| Compound | Symmetry | Case | Theory | Remark | Result |
|---|---|---|---|---|---|
| HfTaC$_2$ | R$\bar{3}$m, #166 | +2.4% uniaxial strain along [1-100] | PBEsol | - | near-Fermi-level density of states (DOS, window half-width ≈ 0.2 eV) 0.281 states/eV per atom; average Fermi velocity 7.265 10⁵ m/s |
| ScTaC$_2$ | P6$_3$/mmc, #194 | - | PBE | - | formation energy from the elements -0.62 eV/atom |
| rock-salt TaC | Fm$\bar{3}$m, #225 | -1.5% uniaxial strain along [001] | LDA | - | near-Fermi-level density of states (DOS, window half-width ≈ 0.2 eV) 0.313 states/eV per atom; average Fermi velocity 9.532 10⁵ m/s |
| K$_2$PdC$_2$ | P$\bar{3}$m1, #164 | +2.4% uniaxial strain along [0001] | vdW-DF-cx | - | atomic volume 24.2 Å^3/atom |
| TiSnS$_4$ | - | nanosheet | r2SCAN | - | EA 6.34 eV |
| MnFePtNi$_5$ | P4/mmm, #123 | - | MACE-MPA-0 (machine-learned potential) | - | atomic volume 12.0 Å^3/atom |
| Sn$_2$SeTe | R$\bar{3}$m, #166 | on the lattice of Pb2SeTe | PBE | doubtful: so small a gap may close between the k-points | computed energy gap 0.05 eV |
| hcp Li | P6$_3$/mmc, #194 | - | PET-OMat-S (machine-learned potential) | without LO-TO splitting | highest-frequency Γ mode without LO–TO splitting 323 cm^-1 |